First-principles data

* (001)-oriented TiO2/GeO2 superlattice in the rutile structure, 3 and 1 cation planes in turn, stress-free, space group Amm2: HSE06 on r2SCAN+rVV10 geometries (remark: not checked against measurements) theoretical Eg 3.2 eV
* (21-31) twin boundary in hcp Ru with Co solute, substituting for Ru 1.7 Å from the boundary plane, one solute atom per 0.93 nm²: r2SCAN (remark: this method missed its lab check) energy of the segregated solute minus that of the solute on a substitutional site in bulk Ru -0.38 eV
* acac adsorbed on Pt(111), acac: acetylacetonate: rev-vdW-DF2 total net Bader charge summed over the adsorbate atoms -0.32 e, work function change upon adsorption at one adsorbate per 1.29 nm² -1.03 eV, harmonic ν_max of the adsorbate 3063 cm⁻¹
* SiCl2 adsorbed on Ni/Si-terminated NiSi(111): RPBE//rev-vdW-DF2 (remark: the same calculation in rev-vdW-DF2 missed its lab check on binding energies) harmonic-oscillator adsorption free energy at 10 Pa, 200 °C -0.47 eV, harmonic-oscillator adsorption free energy at 10 Pa, 300 °C -0.21 eV, harmonic-oscillator adsorption free energy at 10 Pa, 400 °C 0.04 eV
* (0001)-oriented graphite, one impact of a neutral 42 eV Ar atom, incident along the normal, on a line that passes 0.70 Å from C at the top and 0.72 Å from C at the top, slab at 0 K, depths below the host's highest atom, negative above it: r2SCAN molecular dynamics (remark: one trajectory, not a mean) kinetic energy of the impinging particle at a simulation time of 63.3 fs 0.30 eV, kinetic energy of the impinging particle at a simulation time of 84.9 fs 4.40 eV, kinetic energy of the impinging particle at a simulation time of 97.4 fs 6.26 eV, kinetic energy of the impinging particle at a simulation time of 108.5 fs 6.71 eV, kinetic energy of the impinging particle at a simulation time of 119.3 fs 6.87 eV, kinetic energy of the impinging particle at a simulation time of 130.5 fs 6.89 eV
* transfer of one hydrogen atom from H2O* to the surface, leaving OH*, on Mo(110) initially covered with 2.3 Cp rings/nm², 1.75 nm² cell: harmonic transition-state theory on rev-vdW-DF2 (remark: this method missed its lab check on clean surfaces' barriers; any barrier to entering the layer is left out) log10 of the unblocked reaction probability per gas-surface encounter at 300 °C (no blocking by the layer) -0.1
* sinoite (Si2N2O), silicon vacancy, charge -1, spin 1/2, about C1 symmetry, nucleus: N with 2 Si at 1.71 Å, with the most spin: HSE06 (remark: this charge is never the stable one) nitrogen-14 hyperfine interaction tensor eigenvalue closest to zero -12.0 MHz, intermediate-magnitude principal value of the ¹⁴N hyperfine tensor -12.7 MHz, A(¹⁴N) principal value (largest in magnitude) 105 MHz, core polarisation term of the ¹⁴N isotropic HFCC -38.6 MHz
* splitting of the Si–O linkage of Si(OSiH3)2(NH2)-OSiH3 (a molecular model of silicon oxynitride) by a molecule of HF in aqueous media, 3 further explicit waters, etchant at 1 mol/L, associative path: r2SCAN-D4/SMD//B3LYP-D4 (remark: this method missed its lab check) G(reactant complex) − G(separated reactants) at 25 °C 16.4 kJ/mol, Gibbs free energy of the first transition state (Si-F bond formation) relative to the separated reactants at 25 °C 23.9 kJ/mol, G(first intermediate, adduct) − G(separated reactants) at 25 °C -29.1 kJ/mol, Gibbs free energy of TS2 (Si–O bond formation) relative to the separated reactants at 25 °C -5.6 kJ/mol, relative Gibbs energy of the adduct INT2 (25 °C, separated reactants as zero) -19.2 kJ/mol, relative free energy of TS3 (3 H transfers, 25 °C, isolated reactants = 0) 1.8 kJ/mol